DFT results

HSE06@PBE gives Cd<sub>4</sub>HgSe<sub>5</sub> [Cm] a calculated energy band gap of 1.02 eV.

rev-vdW-DF2 gives CuFeSeTe [Pmm2] (on the lattice of MnFeSeTe) a density of states within about 0.2 eV of the Fermi energy of 0.705 states/eV per atom, a Fermi-surface average of v<sub>F</sub> of 2.858 10⁵ m/s, a spin polarization near the Fermi level of -6.17 % and a maximum atom-resolved spin moment of 2.284 μB.